Calculations on Ag9In2Bi (space group P4/mmm) with r²SCAN yield an ε1 at 633 nm of -17 and an absorptive part ε2 of the complex permittivity for 633 nm light of 10. With r²SCAN, we obtain for MgAu5Ge (space group P4/mmm) an ε1 at 633 nm of -19 and an absorptive part ε2 of the complex permittivity for 633 nm light of 12. With r²SCAN, we obtain for CaZr4S8 (space group C2/m) an ε1 at 633 nm of 6.2 and an absorptive part ε2 of the complex permittivity for 633 nm light of 0.27. Calculations on LaPtAuSi2 (space group P4/nmm) with r²SCAN yield an ε1 at 633 nm of 3.8 and an absorptive part ε2 of the complex permittivity for 633 nm light of 15. Calculations on BaZnAl3 (space group I4mm) with r²SCAN yield an ε1 at 633 nm of 2.3 and an absorptive part ε2 of the complex permittivity for 633 nm light of 27. With r²SCAN, we obtain for Mg2Pd2Zn (space group Immm) an ε1 at 633 nm of -6.4 and an absorptive part ε2 of the complex permittivity for 633 nm light of 8.8. With r²SCAN, we obtain for Hf2Pd4In3 (space group P-3m1) an ε1 at 633 nm of 1.6 and an absorptive part ε2 of the complex permittivity for 633 nm light of 14. Calculations on Sc4PtCu3 (space group R-3m) with r²SCAN yield an ε1 at 633 nm of -4.4 and an absorptive part ε2 of the complex permittivity for 633 nm light of 7.1. Calculations on IrCu2Ga8 (space group C2/m) with r²SCAN yield an ε1 at 633 nm of -8.2 and an absorptive part ε2 of the complex permittivity for 633 nm light of 29. Calculations on HfZrCu2 (space group P4/mmm) with r²SCAN yield an ε1 at 633 nm of -2.1 and an absorptive part ε2 of the complex permittivity for 633 nm light of 15. With r²SCAN, we obtain for MgPdPt6 (space group P4/mmm) an ε1 at 633 nm of -19 and an absorptive part ε2 of the complex permittivity for 633 nm light of 22. Calculations on Pd8Bi2Se (space group Immm) with r²SCAN yield an ε1 at 633 nm of -5.2 and an absorptive part ε2 of the complex permittivity for 633 nm light of 19. With r²SCAN, we obtain for La2Rh5Sb2 (space group P4/mmm) an ε1 at 633 nm of -3.3 and an absorptive part ε2 of the complex permittivity for 633 nm light of 18. With r²SCAN, we obtain for Ca5LaZn6 (space group Cmmm) an ε1 at 633 nm of -6.2 and an absorptive part ε2 of the complex permittivity for 633 nm light of 13. Calculations on Ba4PI2Br (space group P2/m) with r²SCAN+rVV10 yield an ε1 at 633 nm of 1.6 and an absorptive part ε2 of the complex permittivity for 633 nm light of 0.70. With r²SCAN, we obtain for Zr3NiRhAuZn3 (space group P-6) an ε1 at 633 nm of 3.8 and an absorptive part ε2 of the complex permittivity for 633 nm light of 28. Calculations on Sc3Pd2Zn7 (space group R-3m) with r²SCAN yield an ε1 at 633 nm of -5.8 and an absorptive part ε2 of the complex permittivity for 633 nm light of 7.8. Calculations on TaCoGa2 (space group P4/mmm) with r²SCAN yield an ε1 at 633 nm of -1.6 and an absorptive part ε2 of the complex permittivity for 633 nm light of 21. With r²SCAN, we obtain for Nb4AuAl (space group Cmmm) an ε1 at 633 nm of -5.3 and an absorptive part ε2 of the complex permittivity for 633 nm light of 22. Calculations on MnSnS2 (space group R-3m) with r²SCAN yield an ε1 at 633 nm of -2.5 and an absorptive part ε2 of the complex permittivity for 633 nm light of 12. Calculations on Zr6IrC4 (space group Cmcm) with r²SCAN yield an ε1 at 633 nm of 0.84 and an absorptive part ε2 of the complex permittivity for 633 nm light of 14. Calculations on Sr8P5Te (space group I-4) with r²SCAN+rVV10 yield an ε1 at 633 nm of 7.2 and an absorptive part ε2 of the complex permittivity for 633 nm light of 0.10. Calculations on Ca3Ni3Al (space group Cmcm) with r²SCAN yield an ε1 at 633 nm of -4.5 and an absorptive part ε2 of the complex permittivity for 633 nm light of 13. With r²SCAN+rVV10, we obtain for Ag2SbBr6 (space group Pnnm) an ε1 at 633 nm of 5.0 and an absorptive part ε2 of the complex permittivity for 633 nm light of 1.1. Calculations on SrAu2InGa (space group P4/nmm) with r²SCAN yield an ε1 at 633 nm of -15 and an absorptive part ε2 of the complex permittivity for 633 nm light of 15. With r²SCAN, we obtain for Ca3Pt8Bi (space group R3m) an ε1 at 633 nm of -0.32 and an absorptive part ε2 of the complex permittivity for 633 nm light of 22. With r²SCAN, we obtain for ScZnGa5 (space group P4/mmm) an ε1 at 633 nm of -20 and an absorptive part ε2 of the complex permittivity for 633 nm light of 28. Calculations on Y3Zr3NbN8 (space group R-3m) with r²SCAN yield an ε1 at 633 nm of 2.9 and an absorptive part ε2 of the complex permittivity for 633 nm light of 0.89. With r²SCAN, we obtain for NbPd6Ga (space group P4/mmm) an ε1 at 633 nm of 8.5 and an absorptive part ε2 of the complex permittivity for 633 nm light of 34. With r²SCAN, we obtain for Ti3MnRu2 (space group P4/mmm) an ε1 at 633 nm of 7.7 and an absorptive part ε2 of the complex permittivity for 633 nm light of 31. With r²SCAN, we obtain for La2Ni2Cu (space group P4/mbm) an ε1 at 633 nm of -5.1 and an absorptive part ε2 of the complex permittivity for 633 nm light of 23. With r²SCAN, we obtain for LaMg4 (space group Immm) an ε1 at 633 nm of -18 and an absorptive part ε2 of the complex permittivity for 633 nm light of 18.